Calculations on Zr in place of one Mo atom in the top plane of the stepped Mo(321) surface with r²SCAN+rVV10 on rescaled rev-vdW-DF2 geometries (remark: the same calculation in rev-vdW-DF2 missed its lab check on pure metals) yield a substitutional formation energy E$_{form}$ (Zr supplied by solid zirconium, Mo removed to solid molybdenum) of -1.15 eV and an energy of the impurity at this site relative to the same kind of site 4.0 Å deep (negative means more stable here) of -0.99 eV.
With r²SCAN+rVV10 on rescaled rev-vdW-DF2 geometries, we obtain for the Al-terminated NiAl(100) slab with Ru substituted at one Al site 5.7 Å below the surface (remark: the same calculation in rev-vdW-DF2 missed its lab check on pure metals; the clean slab may be magnetic) a substitutional formation energy E$_{form}$ (Ru supplied by solid ruthenium, Al removed to solid aluminum) of 2.29 eV.
With r²SCAN+rVV10 on rescaled rev-vdW-DF2 geometries, we obtain for Ag in place of one Ru atom 2.1 Å below the Al/Ru-terminated RuAl(110) surface (remark: the same calculation in rev-vdW-DF2 missed its lab check on pure metals; the slab may have a lower magnetic state) a substitutional formation energy E$_{form}$ (Ag supplied by solid silver, Ru removed to solid ruthenium) of 0.63 eV and an energy of the impurity at this site relative to the same kind of site 4.2 Å deep (negative means more stable here) of -0.03 eV.
With PBEsol on r²SCAN geometries, we obtain for Pt substituted at the Ta position in non-crystalline Ru$_{50}$Ta$_{50}$ (averaged over the different sites) (remark: not checked against measurements; a learned potential made the glass; only 2 sites gave a value) a substitution energy relative to bulk Pt and bulk Ta of -0.32 eV.
Calculations on the Pd(100) slab with a single Rh-for-Pd substitution at 1.9 Å depth with BEEF-vdW on rescaled rev-vdW-DF2 geometries (remark: the same calculation in rev-vdW-DF2 missed its lab check on pure metals) yield a substitutional formation energy E$_{form}$ (Rh supplied by solid rhodium, Pd removed to solid palladium) of 0.30 eV and an energy of the impurity at this site relative to the same kind of site 3.9 Å deep (negative means more stable here) of 0.02 eV.
Calculations on Zn-doped ferromagnetic Ni(100) (one Ni site substituted, 5.2 Å below the surface) with BEEF-vdW on rescaled rev-vdW-DF2 geometries (remark: the same calculation in rev-vdW-DF2 missed its lab check on pure metals) yield a substitution energy ΔE$_{sub}$ (Zn source: solid Zn, Ni sink: bulk ferromagnetic Ni) of -0.44 eV.
Calculations on Pd substituted at the Ni position in non-crystalline Ni$_{50}$Zr$_{50}$ (averaged over the different sites) with PBEsol on r²SCAN geometries (remark: not checked against measurements; a learned potential made the glass; only 2 sites gave a value) yield a substitution energy relative to bulk Pd and bulk Ni of -0.35 eV.
Calculations on the Al-terminated θ-CuAl$_2$(001) surface with one Al atom at 4.7 Å depth replaced by Ir with rev-vdW-DF2 (remark: this method missed its lab check on pure metals) yield a substitutional formation energy E$_{form}$ (Ir supplied by solid iridium, Al removed to solid aluminum) of -0.57 eV.
Calculations on Pt in place of one Ni atom 3.3 Å below the Ni/Si-terminated NiSi(010) surface (axes b < a < c) with r²SCAN+rVV10 on rescaled rev-vdW-DF2 geometries (remark: the same calculation in rev-vdW-DF2 missed its lab check on pure metals) yield a substitution energy ΔE$_{sub}$ (Pt source: solid Pt, Ni sink: bulk ferromagnetic Ni) of -0.28 eV and an energy of the impurity at this site relative to the same kind of site 5.0 Å deep (negative means more stable here) of -0.01 eV.
Calculations on a single Sb-for-Ti substitution in the top atomic plane of the Si/Ti-terminated C54-TiSi$_2$(131) slab (a < b < c setting) with r²SCAN+rVV10 on rescaled rev-vdW-DF2 geometries (remark: the same calculation in rev-vdW-DF2 missed its lab check on pure metals; metastable, as the impurity lies lower away from the site) yield a ΔE$_{sub}$ (Sb from SbH$_3$(g) − 3/2 H$_2$(g), Ti to Ti(s)) of 0.00 eV and an energy of the impurity at this site relative to the same kind of site 4.6 Å deep (negative means more stable here) of -3.57 eV.
With RPBE on rescaled rev-vdW-DF2 geometries, we obtain for Nb substituting for one Al atom in the top layer of Al/Co-terminated CoAl(110) (remark: the same calculation in rev-vdW-DF2 missed its lab check on pure metals) a substitutional formation energy E$_{form}$ (Nb supplied by solid niobium, Al removed to solid aluminum) of 0.59 eV and an energy of the impurity at this site relative to the same kind of site 4.1 Å deep (negative means more stable here) of -0.26 eV.
With rev-vdW-DF2, we obtain for substitutional Zr at a top-layer Si site of the Si-terminated Mo$_3$Si(110) surface (remark: this method missed its lab check on pure metals) a substitutional formation energy E$_{form}$ (Zr supplied by solid zirconium, Si removed to solid silicon) of 1.34 eV and an energy of the impurity at this site relative to the same kind of site 3.2 Å deep (negative means more stable here) of -0.82 eV.
With r2SCAN, we obtain for P substituted at the Ta position in non-crystalline Ta$_{40}$W$_{35}$Si$_{25}$ (averaged over the different sites) (remark: not checked against measurements; a learned potential made the glass; only 2 sites gave a value) a substitution energy relative to bulk P and bulk Ta of 1.17 eV.
Calculations on substitutional Pt replacing one Ti atom at a depth of 2.2 Å beneath the TiN(100) surface with RPBE on rescaled rev-vdW-DF2 geometries (remark: the same calculation in rev-vdW-DF2 missed its lab check on pure metals; run without spin, though it may be magnetic) yield a substitutional formation energy E$_{form}$ (Pt supplied by solid platinum, Ti removed to solid titanium) of 6.11 eV and an energy of the impurity at this site relative to the same kind of site 4.2 Å deep (negative means more stable here) of -1.04 eV.
Calculations on Sb substituted at the Hf position in non-crystalline Hf$_{41}$Si$_{11}$N$_{48}$ (averaged over the different sites) with PBEsol on r²SCAN geometries (remark: not checked against measurements; a learned potential made the glass) yield a substitution energy relative to bulk Sb and bulk Hf of 3.93 eV.
With rev-vdW-DF2, we obtain for the Ti_Zr defect 4.3 Å beneath the Si-terminated (021) surface of ZrSi$_2$ (axis convention c < a < b) (remark: this method missed its lab check on pure metals) a substitutional formation energy E$_{form}$ (Ti supplied by solid titanium, Zr removed to solid zirconium) of 0.61 eV and an energy of the impurity at this site relative to the same kind of site 4.6 Å deep (negative means more stable here) of 0.05 eV.